{"compound": "NiAl", "space_group": "Pm-3m", "system": "randomly placed B atoms on Al sites, 11.8 per 100 lattice sites, or 24% of the Al sites, atoms at rest, averaged over directions", "method": "LDA + Kubo-Greenwood on PBEsol geometries", "remark": "the lattice partly rebuilt itself on relaxing; not fully relaxed", "electrical resistivity in the T → 0 limit [μΩ-cm]": 74.2, "residual resistivity per unit defect concentration [μΩ cm per % of sites]": 6.3}
{"compound": "hexagonal La2O3", "space_group": "P-3m1", "system": "N on O's site next to N on O's site, charge +2, at a 6-fold site of O and a 4-fold site of O, Cs symmetry", "method": "r2SCAN", "bond length r(N–N) in the defect center [Å]": 1.259, "net integrated spin magnetization [μ_B]": 2}
{"compound": "gaseous P(NMe2)3", "system": "name: tris(dimethylamino)phosphine", "method": "binary-encounter-Bethe (BEB) theory on G0W0 levels//ωB97X-D3(BJ)", "remark": "not checked against measurements", "total ionisation cross section σ_ion for 8 eV electrons [Å²]": 0.0456, "total ionisation cross section σ_ion for 10 eV electrons [Å²]": 0.959, "total ionisation cross section σ_ion for 12 eV electrons [Å²]": 2.22, "total ionisation cross section σ_ion for 15 eV electrons [Å²]": 4.98, "total ionisation cross section σ_ion for 20 eV electrons [Å²]": 11.5, "total ionisation cross section σ_ion for 30 eV electrons [Å²]": 20.9}
{"compound": "zinc-blende Si0.5Ge0.5", "system": "P–vacancy defect pair (P_{Ge}–V_{Si}), ordered alloy, total magnetic moment 1 μB for q = 0 and 2 μB for q = -1", "method": "HISS", "remark": "the spin is unsure; such values missed their lab check", "photoluminescence linewidth at 0 K for recombination of a conduction-band electron with the defect in charge state 0 [eV]": 0.10}
{"compound": "subsurface F_i at the N-terminated ε-TaN(10-11) surface", "system": "4 F* per cell, areal density 4.8 nm⁻², weakest-binding one moved to its minimum-energy site in the first 2.15 Å under the surface, other F* staying adsorbed", "method": "rev-vdW-DF2", "remark": "metastable, as a structure with a displaced host atom lies lower", "vertical offset of F above the highest atoms of the clean substrate [Å]": -2.10, "shortest F–Ta distance [Å]": 2.07, "shortest F–N distance [Å]": 2.33, "d(F–F) to the nearest other atom of the adlayer [Å]": 4.15, "QTAIM charge of F [e]": -0.75}
{"compound": "bare MgO(100)", "system": "one impact of a neutral 5 eV H atom, incident along the normal, on a line that passes 1.09 Å from O at the top and 1.11 Å from Mg at the top, slab at 0 K, depths below the host's highest atom, negative above it", "method": "r2SCAN molecular dynamics", "remark": "one trajectory, not a mean", "projectile d_NN (t = 0.3 fs) [Å]": 3.29, "projectile d_NN (t = 2.3 fs) [Å]": 2.71, "projectile d_NN (t = 4.3 fs) [Å]": 2.14, "projectile d_NN (t = 6.3 fs) [Å]": 1.62, "projectile d_NN (t = 8.6 fs) [Å]": 1.17, "projectile d_NN (t = 11.4 fs) [Å]": 0.78}
{"compound": "Al3Ti", "space_group": "#139", "system": "unsupported nanowire of diameter 1.29 nm with its axis along [100], made, D0₂₂ phase, 32 atoms per 1D unit cell, Al24Ti8", "method": "RPBE on rescaled r2SCAN geometries", "remark": "this method missed its lab check on elements' work functions", "Φ [eV]": 3.86}
{"compound": "gas-phase reaction BBr2F + HF → BBrF2 + HBr", "method": "ωB97X-D3(BJ)", "ΔS_rxn at 298 K and 1 bar [J/(mol K)]": 1.8, "ΔZPE of reaction [kJ mol⁻¹]": -2.8}
{"compound": "In-Zn-O in the amorphous phase (In:Zn at. ratio 2:1)", "system": "Zn atom (bonded to 4 O; to 5 O without the defect; 2.64 Å from the defect) at an O vacancy (charge 0; the missing O was bonded to 3 In and 1 Zn; nearest metals In at 1.2 Å, In at 2.2 Å, In at 2.4 Å, Zn at 2.6 Å and In at 3.6 Å)", "method": "r2SCAN", "remark": "such values missed their lab check; a learned potential made the glass; it may ionize in a larger cell", "C_Q(⁶⁷Zn) [MHz]": 28.1, "asymmetry parameter η of the electric field gradient tensor": 0.13}
{"compound": "zircon-type HfSiO4", "system": "La–La defect pair (La_{Hf}–La_{Hf}), charge 0, spin 1, about C1 symmetry, nucleus: La with 8 O at 2.26 to 2.48 Å, part of the defect, 4.83 Å from the atom with the most spin", "method": "DD-PBE0 on HSE06 geometries", "remark": "the defect's images may have set the spin's place; the isotropic part lacks core polarization", "A_iso(¹³⁹La) [MHz]": -0.56, "¹³⁹La dipolar hyperfine term A_dip (A∥ = A_iso + 2A_dip) [MHz]": 19.5}
{"compound": "alpha-quartz SiO2", "space_group": "P3221", "system": "Mg on Si's site next to Mg on Si's site, charge -1, spin 1/2, about C1 symmetry, nucleus: O with 1 O at 1.32 Å and 1 Mg at 2.25 Å, part of the defect and with the most spin", "method": "HSE06", "¹⁷O isotropic hyperfine coupling constant [MHz]": -51.5, "anisotropic part b of the ¹⁷O hyperfine interaction (A∥ = a_iso + 2b) [MHz]": -119, "¹⁷O quadrupole coupling constant [MHz]": 18.9, "η_Q": 0.64, "Voronoi spin population of the atom [electrons]": 0.685, "spin-up minus spin-down s occupation in the atom's PAW sphere [electrons]": 0.011}
{"compound": "gaseous InCl2(OEt)", "system": "name: dichloro(ethoxo)indium", "method": "G0W0@ωB97X-D3(BJ)//ωB97X-D3(BJ)", "E_B of occupied level 1 (numbered from the HOMO, degenerate levels grouped) [eV]": 10.6}
{"compound": "monoclinic HfO2", "system": "In–Nb defect pair (In_{Hf}–Nb_{Hf}), spin-polarized, total moment 1 μB at charge state +1 and 0 μB at charge state 0", "method": "HSE06", "remark": "the host itself traps this carrier about as well", "trap level E_t − E_v (0/+) [eV]": 0.40, "trap depth E_c − E_t (0/+) [eV]": 5.32}
{"compound": "WF6 adsorbed on TiN(111), with a full layer of F in the places of the next N", "system": "coverage 1.08 per nm², intact", "method": "r2SCAN+rVV10", "remark": "an idealized termination", "total Bader charge summed over the adsorbate atoms, net of nuclear charge [e]": -0.21, "work function shift upon adsorption [eV]": 0.89}
{"compound": "wurtzite GaN", "space_group": "P63mc", "system": "Li on Ga's site next to Mn on Ga's site, in its lowest form at each charge", "method": "r2SCAN", "remark": "not checked against measurements", "P_min (q = -2, E_F at VBM), lowest principal value of the elastic dipole tensor P_ij (P > 0 for expansion) [eV]": -0.1, "middle principal elastic dipole moment at charge -2, Fermi level at VBM (sign convention: positive expands the crystal) [eV]": 3.4, "largest principal value of the elastic dipole tensor in charge state -2 with the Fermi level at the VBM (positive for lattice expansion) [eV]": 6.9}
{"compound": "2H-AlN", "system": "P-on-Al substitution, spin-polarized, total moment 0 μB at charge state 0 and 1 μB at charge state -1", "method": "HISS", "remark": "one charge is never the lowest (negative U); other motions may carry the capture; the carrier changes its orbital on the way; such barriers missed their lab check, and real ones can be far lower", "Marcus activation energy for hole capture by the defect in charge state -1 [eV]": 1.55}
{"compound": "IrF6(a) → IrF5(a) + F(a) on the Ir(111) surface with a preadsorbed boron density of 21.3 atoms/nm²", "system": "slab cell with a surface area of 1.03 nm²", "method": "r2SCAN+rVV10//rev-vdW-DF2", "remark": "the same calculation in rev-vdW-DF2 missed its lab check on clean surfaces' barriers; the surface itself rearranges; an adsorbed state may be short-lived; the search may have missed a lower arrangement of the layer", "activation barrier relative to the adsorbed reactant [eV]": 0.04}
{"compound": "4H-SiC", "system": "Be–Cl defect pair (Be_{Si}–Cl_{C}), hexagonal (h) C site and quasicubic (k) Si site, spin moment 0 μB (q = +1) and 1 μB (q = 0), metastable at q = +1", "method": "HSE06", "remark": "depends on the cell's size; such barriers missed their lab check, and real ones can be far lower", "Marcus electron-capture barrier, q = +1 [eV]": 0.00, "Marcus activation energy for hole capture by the defect in charge state 0 [eV]": 1.78}
{"compound": "Si(111) capped by a monolayer of Cl, one on each topmost Si", "system": "etch step (*Si)2SiCl2 + Cl(g) → (*Si)SiCl3 + *Si• (Cl• breaking the Si-Si back bond; once the site has reacted with 1 Cl2), 1.15 nm² slab cell", "method": "RPBE//r2SCAN+rVV10", "remark": "r2SCAN+rVV10 missed its lab check on barriers; an adsorbed atom starts beneath the surface; includes the strain of a crowded layer; semilocal DFT tends to lower or remove radicals' barriers; without the halogen atom's spin-orbit coupling", "energy of the TS referenced to the separated reactants [eV]": 0.33}
{"compound": "an O vacancy with added F near the interface of Al2O3 on Ge(001)", "system": "0.4 Å into the amorphous Al2O3 from interface 1, the upper (001) face of Ge against Al2O3", "method": "HISS", "remark": "one site in one model; a metastable level in HSE06; includes a wider rearrangement of the stack; its depth differs with its charge; the same calculation in HSE06 missed its lab check", "0/-1 trap level above the germanium valence band edge [eV]": 0.64}
{"compound": "bilayer of GaSe-type GaInS2 (S-In-Ga-S from the bottom) on HfSe2 in AbC AccA stacking", "system": "stacking sequence read from the bottom up, capital letters denote anions, lattice-matched by strain", "method": "optB86b-vdW", "remark": "not checked against measurements", "electrostatic potential jump from the vacuum below to the vacuum above [mV]": 327.2, "wavenumber of the rigid-layer shear mode [cm^-1]": 14.4, "rigid-layer compressional mode frequency [cm^-1]": 28.5}
{"compound": "β-Si3N4", "system": "C–Si defect pair (C_{N}–Si_{N}), charge +1, spin 1/2, on the N site with 3 Si at a mean 1.73 Å and the N site with 3 Si at a mean 1.73 Å, about C1 symmetry, nucleus: Si with 3 N at 1.69 to 1.70 Å and 1 Si at 2.32 Å, 2.32 Å from the atom with the most spin", "method": "HSE06", "remark": "this charge is never the stable one; the isotropic part lacks core polarization", "²⁹Si A-tensor principal component of least magnitude [MHz]": -74.1, "intermediate-magnitude principal value of the ²⁹Si hyperfine tensor [MHz]": -75.5, "²⁹Si A-tensor eigenvalue of greatest magnitude [MHz]": -143}
{"compound": "amorphous oxide with a metal composition of In:Ga:Zn = 4:1:1", "system": "O atom (bonded to 3 In at 2.05 to 2.14 Å), non-defective cell, melt-quench realization 7", "method": "r2SCAN with semicore states", "remark": "such values missed their lab check; a learned potential made the glass; the sign means little, as η is near 1", "¹⁷O quadrupole coupling C_Q (eQV_zz/h) [MHz]": 4.65}
{"compound": "zincite (ZnO)", "system": "Os-on-Zn substitution, charge +1, spin 3/2, about Cs symmetry, nucleus: Zn with 4 O at 1.92 to 2.07 Å, 2.96 Å from the atom with the most spin, mean of 2 alike", "method": "HSE06", "remark": "the ground state is unsure; the isotropic part lacks core polarization", "⁶⁷Zn isotropic hyperfine interaction A_iso [MHz]": 4.30, "⁶⁷Zn dipolar hyperfine coupling T (A∥ = a_iso + 2T) [MHz]": 0.17}